Computed values

Task: estimate the r2SCAN result for the strontium zinc aluminum silicide Sr2Zn3AlSi4 (P-4m2).
Answer: mean Bader atomic volume of strontium 18.3 Å3, mean Bader atomic volume of zinc 16.3 Å3, mean Bader atomic volume of aluminum 9.6 Å3 and mean Bader atomic volume of silicon 24.8 Å3

Q: What does r2SCAN give for intermetallic La3Fe3Ga (Cmcm)?
A: The mean Bader atomic volume of lanthanum is 25.1 Å3, the mean Bader atomic volume of iron is 20.6 Å3 and the mean Bader atomic volume of gallium is 23.8 Å3.

Q: What does r2SCAN+U give for BaV2O10As2 (Cc)?
A: The mean Bader atomic volume of barium is 24.6 Å3, the mean Bader atomic volume of vanadium is 7.5 Å3, the mean Bader atomic volume of arsenic is 7.5 Å3 and the mean Bader atomic volume of oxygen is 14.2 Å3.

Task: estimate the r2SCAN result for intermetallic HfNi2Pt (P4/mmm).
Answer: mean Bader atomic volume of hafnium 11.7 Å3, mean Bader atomic volume of nickel 12.3 Å3 and mean Bader atomic volume of platinum 19.1 Å3

Task: estimate the r2SCAN+U result for the thallium chromium molybdenum fluoride TlCrMoF6 (C2/c).
Answer: mean Bader atomic volume of thallium 32.1 Å3, mean Bader atomic volume of chromium 11.0 Å3, mean Bader atomic volume of molybdenum 13.3 Å3 and mean Bader atomic volume of fluorine 16.2 Å3

Task: estimate the r2SCAN result for intermetallic La2Mg3Rh2 (C2/m).
Answer: mean Bader atomic volume of lanthanum 25.4 Å3, mean Bader atomic volume of magnesium 11.2 Å3 and mean Bader atomic volume of rhodium 38.1 Å3

Task: estimate the r2SCAN result for the iron rhodium silicide Fe3Rh4Si (I4/mmm).
Answer: mean Bader atomic volume of iron 10.2 Å3, mean Bader atomic volume of rhodium 16.0 Å3 and mean Bader atomic volume of silicon 10.4 Å3

Task: estimate the r2SCAN+rVV10 result for BaAs2S4 (Cc).
Answer: mean Bader atomic volume of barium 27.8 Å3, mean Bader atomic volume of arsenic 20.7 Å3 and mean Bader atomic volume of sulfur 29.5 Å3

Task: estimate the r2SCAN result for intermetallic Hf3V2Ga6 (Pmmn).
Answer: mean Bader atomic volume of hafnium 15.3 Å3, mean Bader atomic volume of vanadium 12.6 Å3 and mean Bader atomic volume of gallium 18.8 Å3

Task: estimate the r2SCAN result for intermetallic PtAgAu14 (Amm2).
Answer: mean Bader atomic volume of platinum 17.9 Å3, mean Bader atomic volume of silver 14.9 Å3 and mean Bader atomic volume of gold 17.5 Å3

Q: What does r2SCAN+rVV10 give for the silver telluride AgTe3 (I4/mmm)?
A: The mean Bader atomic volume of silver is 21.5 Å3 and the mean Bader atomic volume of tellurium is 30.5 Å3.

Task: estimate the r2SCAN+rVV10 result for C8H18Cl2N2O2Zn (P-1).
Answer: mean Bader atomic volume of nitrogen 10.5 Å3, mean Bader atomic volume of hydrogen 6.2 Å3, mean Bader atomic volume of zinc 11.8 Å3, mean Bader atomic volume of carbon 7.6 Å3, mean Bader atomic volume of oxygen 13.7 Å3 and mean Bader atomic volume of chlorine 33.2 Å3

Q: What does r2SCAN+rVV10 give for C13H18BrNO2S (P-1)?
A: The mean Bader atomic volume of carbon is 9.4 Å3, the mean Bader atomic volume of hydrogen is 6.5 Å3, the mean Bader atomic volume of oxygen is 17.9 Å3, the mean Bader atomic volume of nitrogen is 13.0 Å3, the mean Bader atomic volume of sulfur is 5.5 Å3 and the mean Bader atomic volume of bromine is 37.1 Å3.

Task: estimate the r2SCAN result for the hafnium indium hydride HfInH (P-6m2).
Answer: mean Bader atomic volume of hafnium 15.4 Å3, mean Bader atomic volume of indium 25.8 Å3 and mean Bader atomic volume of hydrogen 6.0 Å3

Task: estimate the r2SCAN+rVV10 result for the yttrium telluride YTe2 (Immm).
Answer: mean Bader atomic volume of yttrium 16.2 Å3 and mean Bader atomic volume of tellurium 37.5 Å3

Task: estimate the r2SCAN result for the calcium copper zinc arsenide Ca3Cu2Zn2As4 (P-3m1).
Answer: mean Bader atomic volume of calcium 13.7 Å3, mean Bader atomic volume of copper 17.0 Å3, mean Bader atomic volume of zinc 15.2 Å3 and mean Bader atomic volume of arsenic 29.3 Å3

Q: What does r2SCAN+U give for the magnesium tungsten oxide MgW4O12 (P-42m)?
A: The mean Bader atomic volume of magnesium is 5.6 Å3, the mean Bader atomic volume of tungsten is 9.0 Å3 and the mean Bader atomic volume of oxygen is 14.0 Å3.

Task: estimate the r2SCAN+rVV10 result for V2WTe6 (C2/m).
Answer: mean Bader atomic volume of vanadium 11.1 Å3, mean Bader atomic volume of tungsten 17.1 Å3 and mean Bader atomic volume of tellurium 32.5 Å3

Task: estimate the r2SCAN result for intermetallic HfTaNi6 (P-6m2).
Answer: mean Bader atomic volume of hafnium 11.8 Å3, mean Bader atomic volume of tantalum 12.8 Å3 and mean Bader atomic volume of nickel 12.2 Å3

Q: What does r2SCAN give for InGa7N8 (Cm)?
A: The mean Bader atomic volume of indium is 13.8 Å3, the mean Bader atomic volume of gallium is 9.4 Å3 and the mean Bader atomic volume of nitrogen is 13.7 Å3.

Task: estimate the r2SCAN result for the dysprosium aluminum germanide Dy2AlGe2 (P4/mbm).
Answer: mean Bader atomic volume of dysprosium 17.6 Å3, mean Bader atomic volume of aluminum 17.2 Å3 and mean Bader atomic volume of germanium 25.9 Å3

Q: What does r2SCAN+U give for CaCo2O10P2 (Fddd)?
A: The mean Bader atomic volume of calcium is 11.9 Å3, the mean Bader atomic volume of cobalt is 7.3 Å3, the mean Bader atomic volume of phosphorus is 2.7 Å3 and the mean Bader atomic volume of oxygen is 12.7 Å3.

Q: What does r2SCAN+rVV10 give for the strontium protactinium magnesium phosphide Sr3Pa2MgP6 (C2/m)?
A: The mean Bader atomic volume of strontium is 19.1 Å3, the mean Bader atomic volume of protactinium is 20.3 Å3, the mean Bader atomic volume of magnesium is 6.8 Å3 and the mean Bader atomic volume of phosphorus is 32.9 Å3.

Task: estimate the r2SCAN result for the strontium chromium selenide SrCr5Se8 (Cm).
Answer: mean Bader atomic volume of strontium 21.3 Å3, mean Bader atomic volume of chromium 11.0 Å3 and mean Bader atomic volume of selenium 28.4 Å3

Task: estimate the r2SCAN+rVV10 result for Ce2PdCuSb4 (P-4m2).
Answer: mean Bader atomic volume of cerium 21.2 Å3, mean Bader atomic volume of palladium 19.6 Å3, mean Bader atomic volume of copper 14.6 Å3 and mean Bader atomic volume of antimony 28.9 Å3

Q: What does r2SCAN+U+rVV10 give for Mo2OCl8 (C2/m)?
A: The mean Bader atomic volume of molybdenum is 11.2 Å3, the mean Bader atomic volume of oxygen is 13.6 Å3 and the mean Bader atomic volume of chlorine is 30.1 Å3.

Q: What does r2SCAN+rVV10 give for RhIBr2 (C2/m)?
A: The mean Bader atomic volume of rhodium is 15.1 Å3, the mean Bader atomic volume of iodine is 37.0 Å3 and the mean Bader atomic volume of bromine is 30.0 Å3.

Q: What does r2SCAN give for Ti2RhAl3 (P63/mmc)?
A: The mean Bader atomic volume of titanium is 12.4 Å3, the mean Bader atomic volume of rhodium is 30.8 Å3 and the mean Bader atomic volume of aluminum is 12.5 Å3.

Task: estimate the r2SCAN+U result for the indium molybdenum oxide InMoO4 (P-3m1).
Answer: mean Bader atomic volume of indium 19.1 Å3, mean Bader atomic volume of molybdenum 11.3 Å3 and mean Bader atomic volume of oxygen 18.3 Å3

Q: What does r2SCAN+rVV10 give for InHg7S6Cl5 (P-1)?
A: The mean Bader atomic volume of mercury is 24.0 Å3, the mean Bader atomic volume of indium is 14.3 Å3, the mean Bader atomic volume of sulfur is 25.1 Å3 and the mean Bader atomic volume of chlorine is 28.8 Å3.

Task: estimate the r2SCAN result for the vanadium cobalt platinum hydride V2CoPtH (P4/mmm).
Answer: mean Bader atomic volume of vanadium 9.4 Å3, mean Bader atomic volume of cobalt 11.2 Å3, mean Bader atomic volume of platinum 20.1 Å3 and mean Bader atomic volume of hydrogen 3.7 Å3

Q: What does r2SCAN give for the titanium palladium oxide Ti3PdO (Cmcm)?
A: The mean Bader atomic volume of titanium is 11.3 Å3, the mean Bader atomic volume of palladium is 24.2 Å3 and the mean Bader atomic volume of oxygen is 10.0 Å3.